Computed values

Within r2SCAN+rVV10, the band of the symmetric Si-C stretch of CH3 bonded to Si (mixed with the skeletal bend at Si bonded to two C, N and O; one mode per cell) at the reacting site after the step O-H* + SiMe2(NMe2)2 → O-SiMe2(NMe2)* + HNMe2 on hydroxylated α-Al2O3(0001), with 15.3 bridging OH per nm² (1.4 nm² cell) (remark: not checked against measurements; the product may have lower forms) is found to have an infrared intensity (per cell, field normal to the surface) of 0.1 km/mol. Within PBE0-D3(BJ)/SMD//B3LYP-D4, the aqueous reaction Si(NH2)3(N(CH3)(SiH3)) + H3PO4 → SiH3(NHCH3) + Si(NH2)3(OP(O)(OH)2) (1 M undissociated species in pure water, implicit solvent only) (remark: checked against only a few measurements) is found to have a Gibbs energy of reaction at 25 °C of -86.2 kJ/mol. Within DD-r2SCAN, Ga on Si's site next to interstitial H in alpha-quartz SiO2 [P3221] (net spin 1 μB at charge -1 and 0 μB at charge -2, in a metastable form at charge -2) (remark: it has rearranged away from the named sites; one charge is never the lowest (negative U); the pair isn't bound at some charges) is found to have a mass-weighted displacement ΔQ between the charge states (-1/-2) of 7.66 amu^½ Å and a largest displacement of an atom between the charge states (-1/-2) of 0.56 Å. Within HSE06 ΔSCF on r2SCAN+rVV10 geometries, a Cl atom (bonded to Ti; accepting an H bond from O; one of 3 alike) of intact adsorbed TiCl4 on amorphous InGaZnO4 with a surface OH density of 6.9 nm⁻² (areal coverage of 0.86 per square nanometer) (remark: not checked against measurements; one small patch, and a learned potential made the glass; the surface is metastable, as it has a lower form; a bond of the surface opens) is found to have a core-level Cl 2p3/2 binding-energy shift (relative to Cl bonded to Ti in gaseous TiCl4) of -2.46 eV. A surface W atom (bonded to 10 W, and to Cl of the adsorbate; level with the adsorbate-free surface's top heavy atom; one of 6 alike) beside reacted Cl2 (split into 2 × Cl (on W)) on clean W(110) surface (areal coverage of 0.88 per square nanometer) was studied in r2SCAN on r2SCAN+rVV10 geometries (remark: other products may be lower), where its Bader charge of W (ground state) equals 0.10 e, its Bader charge of W (with the core hole, counting its charge) equals -0.45 e and its range of the initial-state W 4f7/2 shifts over the like atoms (highest less lowest) equals 0.09 eV. the gas-phase dissociation YCl2I⁻ → YCl2 + I⁻ was studied in ωB97M-V//ωB97X-D3(BJ) (remark: not checked against measurements), where its dissociation energy at 0 K equals 2.47 eV. the CH3* → CH2* + H* step on ruthenium/silicon-terminated CsCl-type RuSi(110) was studied in harmonic transition-state theory on rev-vdW-DF2 (remark: this method missed its lab check on barriers), where its log10 of the forward rate constant in s⁻¹ (200 °C) equals 5.7, its log10 of the forward rate constant in s⁻¹ (300 °C) equals 6.7, its log10 of the forward rate constant in s⁻¹ (400 °C) equals 7.5 and its log10 of the backward rate constant in s⁻¹ (300 °C, per site at unit coverages) equals 10.1. The band of the scissor of SiH2 bonded to two Si (2 modes per cell) at the reacting site before the step H* + H* → H2(g) (with one atom from each of two neighbouring top atoms that aren't dimerised (SiH-H and SiH-H); each site atom also has an outer H) on hydrogen-terminated Si(001) 2×1 surface (slab model with a cell area of 2.4 nm²) was studied in r2SCAN+rVV10, where its harmonic wavenumber of the band's lowest mode equals 902 cm-1, its harmonic wavenumber of the band's highest mode equals 921 cm-1, its harmonic wavenumber (as seen by a field normal to the surface) equals 921 cm-1 and its harmonic wavenumber (as seen by a field parallel to the surface) equals 902 cm-1. an isolated Se⁰–Te⁰ atom pair (lowest-lying electronic state obtained) was studied in scalar-relativistic r2SCAN, where its highest occupied orbital energy (0.3 Å apart) equals -3.60 eV, its highest occupied orbital energy (0.35 Å apart) equals -1.70 eV, its highest occupied orbital energy (0.4 Å apart) equals -1.06 eV, its highest occupied orbital energy (0.45 Å apart) equals -3.65 eV, its highest occupied orbital energy (0.5 Å apart) equals -3.35 eV and its highest occupied orbital energy (0.6 Å apart) equals -3.34 eV. Within detailed balance with unit sticking on rev-vdW-DF2, CH3C(CH3)O adsorbate on Al-terminated γ-TiAl (110) (remark: this method missed its lab check on binding energies) is found to have a log10 of the desorption rate constant in s⁻¹ (200 °C) of 2.5, a log10 of the desorption rate constant in s⁻¹ (300 °C) of 5.3 and a log10 of the desorption rate constant in s⁻¹ (400 °C) of 7.2. Within B3LYP-D4/C-PCM, aqueous Al-N scission with NH3 as the etching species (Al(OH)2(H2O)-NHAl(OH)2(H2O) cluster for AlN) (with 3 extra explicit water molecules and 1 M etchant, route where the new group first attaches to the metal) (remark: this method missed its lab check; the metal has fewer neighbors than in many solids, so may react far more easily than its film; the metal may hold too few waters; ωB97M-V's barriers on metals are below measured ones; forms with a further bridge, which can be much lower, were left out) is found to have a Gibbs energy rise at 25 °C (between the two points that set ωB97M-V's barrier) of 72.2 kJ/mol. Within B3LYP-D4/C-PCM, the third transition state in the aqueous cleavage of the Si-N bond of SiH2(NH2)-NHSiH3 (a cluster model of hydrogen-rich nitride or polysilazane) by HF (3 further explicit waters, etchant at 1 mol/L, associative path; at this point: Si-N breaks) is found to have a Si-N distance (bond to the leaving group) of 2.468 Å and a magnitude of the imaginary frequency of 86 cm-1. an isolated C⁰–Lu⁰ atom pair (lowest-lying state found, classical elastic scattering, repulsive part of the interaction, vs. relative kinetic energy) was studied in scalar-relativistic PBE0 (remark: not checked against measurements), where its momentum-transfer cross section (at 100 eV) equals 2.53 Å², its momentum-transfer cross section (at 300 eV) equals 1.54 Å², its momentum-transfer cross section (at 1000 eV) equals 0.767 Å² and its momentum-transfer cross section (at 3000 eV) equals 0.359 Å². MgAuGa [P-62m] (after r2SCAN structural relaxation) was studied in r2SCAN + Boltzmann transport with a constant relaxation time (remark: this method missed its lab check on Hall coefficients for a constant mean free path; the mean Hall coefficient's sign depends on the scattering that is assumed), where its ordinary weak-field Hall coefficient at 295 K (negative if electron-like) (field along a) equals 0.823 ×10⁻¹⁰ m³/C, its ordinary weak-field Hall coefficient at 295 K (negative if electron-like) (field along c) equals 3.31 ×10⁻¹⁰ m³/C and its ordinary weak-field Hall coefficient at 295 K (negative if electron-like) (averaged over directions) equals 1.65 ×10⁻¹⁰ m³/C. non-polar orthorhombic (Pbcn) HfO2 with Te on 6.25% of the cation sites (stress-free, one quasi-random Hf30Te2O64 cell) was studied in PBEsol (remark: not checked against measurements), where its shortest edge of the pseudocubic cell equals 4.927 Å, its middle edge of the pseudocubic cell equals 5.218 Å and its longest edge of the pseudocubic cell equals 5.717 Å. Within RPBE//rev-vdW-DF2, CH3C(O)2CHC(CH3)O on Mo(111) (remark: the same calculation in rev-vdW-DF2 missed its lab check) is found to have a formation energy (against CH4(g), H2O(g) and H2(g)) of 4.55 eV. Within PBEsol, Nd-doped monoclinic ZrO2 (P21/c) with Nd on 18.8% of cation sites and charge-compensating vacancies on 4.69% of O sites (0 GPa, Zr26Nd6O61 quasirandom supercell, single configuration) (remark: not checked against measurements; 4f levels left out) is found to have a calculated band gap (counting any defect levels) of 3.77 eV. Within LAK + Boltzmann transport with a constant relaxation time, SrCu2As2 [I4/mmm] (after r2SCAN structural relaxation) (remark: the same calculation in r2SCAN missed its lab check on Hall coefficients for a constant mean free path) is found to have an ordinary weak-field Hall coefficient at 295 K (negative if electron-like) (field along a) of 8.41 ×10⁻¹⁰ m³/C, an ordinary weak-field Hall coefficient at 295 K (negative if electron-like) (field along c) of 1.33 ×10⁻¹⁰ m³/C and an ordinary weak-field Hall coefficient at 295 K (negative if electron-like) (averaged over directions) of 6.05 ×10⁻¹⁰ m³/C. Within r²SCAN, diffusion of the O vacancy along the (101) twin boundary in monoclinic HfO2 (with charge +2) (remark: not checked against measurements; no finite-size charge correction) is found to have a migration barrier (along [010]) of 1.29 eV, a migration barrier (along [-101]) of 0.85 eV and a migration barrier in the easiest direction minus the bulk's of 0.04 eV. LuGe2 [Cmcm] (r2SCAN structure, axes c < a < b) was studied in r2SCAN + Boltzmann transport with a constant mean free path (remark: this method missed its lab check; so anisotropic that a polycrystal's value can lie far from the mean), where its ordinary weak-field Hall coefficient at 295 K (negative if electron-like) (field along a) equals 2.43 ×10⁻¹⁰ m³/C, its ordinary weak-field Hall coefficient at 295 K (negative if electron-like) (field along b) equals 1.15 ×10⁻¹⁰ m³/C, its ordinary weak-field Hall coefficient at 295 K (negative if electron-like) (field along c) equals 5.23 ×10⁻¹⁰ m³/C and its ordinary weak-field Hall coefficient at 295 K (negative if electron-like) (averaged over directions) equals 2.94 ×10⁻¹⁰ m³/C. A Cl atom (bonded to Ti) of intact adsorbed TiCl4 on Ru(0001), with a quarter layer of O in hcp hollows (2×2) (coverage 0.99 per nm²) was studied in PBEsol ΔSCF on r2SCAN+rVV10 geometries (remark: its lab check passed, but had no case like this; partly dissociated, with a bond stretched by over 18%; at best metastable, as a reacted form is lower; a bond of the surface opens), where its core-level Cl 2p3/2 binding energy (from the Fermi level, calibrated to one measured line) equals 197.86 eV. Within r2SCAN-D4//ωB97X-D3(BJ), gaseous ZrF(NH2) (name: amidofluorozirconium) (remark: not checked against measurements) is found to have an anion vertical detachment energy of 0.60 eV. Within PBE0-D3(BJ)//ωB97X-D3(BJ), the H-loss channel forming MoHCl2⁻ in DEA to gaseous MoH2Cl2 (remark: not checked against measurements) is found to have a thermochemical threshold energy at 0 K of 0.01 eV. the fragmentation of adsorbed Al(CH3)I2 into AlI2 and CH3 adspecies on Al-terminated Al3Ta(110) was studied in optB88-vdW//rev-vdW-DF2 (remark: the same calculation in rev-vdW-DF2 missed its lab check; the saddle has no imaginary mode on a rigid slab), where its activation barrier from the adsorbed reactant equals 0.71 eV and its energy of the transition state relative to the gas-phase reactant equals -1.46 eV. The reaction Si-H + H2 → Si-H + H2 of one molecule with one Si-H bond in amorphous hydrogenated silicon carbonitride (a-SiCN:H) containing 39 at.% hydrogen (Si36N22C28H54 model) (for a representative 1.49 Å bond between the Si under attack (bound to 1 H, 1 N, 2 C) and the leaving-group H (bound to 1 Si)) was studied in rev-vdW-DF2 on r2SCAN+rVV10 geometries (remark: the same calculation in r2SCAN+rVV10 missed its lab check on reaction energies; the glass is a bond-switching model; an exchange, so it measures only a rearrangement of the glass), where its reaction energy (from the free gas and the empty glass, with the by-product removed to the gas, negative if favourable) equals 0.00 eV. gaseous TaCl3Br (name: bromotrichlorotantalum) was studied in binary-encounter-Bethe (BEB) theory on Hartree-Fock orbitals with an ωB97M-V threshold (remark: not checked against measurements; Hartree-Fock's electronic state may differ from DFT's), where its peak total electron-impact ionization cross section equals 16.5 Å² and its electron energy at the peak of the ionization cross section equals 70 eV. Within r2SCAN ΔSCF, an In atom (neighbours O at 2.03, 2.14, 2.14 and 2.23 Å; H at 1.86 Å; nearest metal Ga at 3.12 Å; 1.86 Å from the defect) at an O vacancy holding one H (charge +1; as H on metal; the missing O was bonded to 3 In; nearest metals In at 2.0 Å, In at 2.2 Å, In at 2.2 Å, Ga at 3.0 Å and Zn at 3.1 Å) in amorphous multicomponent oxide with In, Ga and Zn cations in a mole ratio of 4:2:3 (remark: not checked against measurements; a learned potential made the glass; without the cell's charged background, about 0.2 eV higher per unit of positive charge) is found to have a core-level In 3d binding-energy shift (relative to its element's mean in the defect-free film) of 0.09 eV. Within ωB97M-V//ωB97X-D3(BJ), gaseous Zn(NHMe) (name: (methylamido)zinc) (remark: spin-contaminated) is found to have a Zn 4s share of the orbital emptied by vertical ionization of 69 %, a N 2p share of the orbital emptied by vertical ionization of 12 %, a N 2s share of the orbital emptied by vertical ionization of 4 %, a share of the orbital emptied by vertical ionization that lies outside the free atoms' occupied shells of 12 % and a root-mean-square radius of the orbital emptied by vertical ionization of 1.7 Å. Within ωB97M-V/SMD//B3LYP-D4 with 12 explicit outer waters, the displacement of 2 H2O from aqueous [Co(H2O)6]³⁺ by one C5H7O2⁻ anion to form [Co(C5H7O2)(H2O)4]²⁺ (ligand, in any protonation state: acetylacetonate) (remark: this method missed its lab check; the method's mean absolute error on like measurements is 1.8 log units; a ligand is largely a radical, so the oxidation state is only formal) is found to have a log10 of the binding constant at 25 °C of 15.4 and a standard Gibbs energy of reaction at 25 °C of -87.7 kJ/mol. An inhibitor layer of butanethiol (bound by BuSH + OH* → C4H9S* + H2O) on hydroxylated monoclinic ZrO2(-111) facet bearing 4.5 bridging OH groups per square nanometer (1.33 nm² periodic slab model) was studied in rev-vdW-DF2//r2SCAN+rVV10 (remark: r2SCAN+rVV10 missed its lab check on layers' densities and losses), where its saturation coverage (until sites run out or further molecules gain over 0.6 eV less than the first) equals 3.8 molecules per nm². C14 YOs2 [P63/mmc] (r2SCAN structure) was studied in r2SCAN with spin–orbit coupling + Boltzmann transport with a constant relaxation time (remark: the same calculation in r2SCAN missed its lab check on Hall coefficients for a constant mean free path; a component's sign depends on the scattering that is assumed), where its ordinary weak-field Hall coefficient at 295 K (negative if electron-like) (field along a) equals 0.660 ×10⁻¹⁰ m³/C, its ordinary weak-field Hall coefficient at 295 K (negative if electron-like) (field along c) equals -4.70 ×10⁻¹⁰ m³/C and its ordinary weak-field Hall coefficient at 295 K (negative if electron-like) (averaged over directions) equals -1.13 ×10⁻¹⁰ m³/C. Within detailed balance with unit sticking on RPBE//rev-vdW-DF2, adsorbed O2 on Si-terminated Mo5Si3(110) (remark: the same calculation in rev-vdW-DF2 missed its lab check on binding energies; some starts fell apart, so it may be short-lived) is found to have a log10 of the desorption rate constant in s⁻¹ (200 °C) of -6.3, a log10 of the desorption rate constant in s⁻¹ (300 °C) of -2.3 and a log10 of the desorption rate constant in s⁻¹ (400 °C) of 0.4.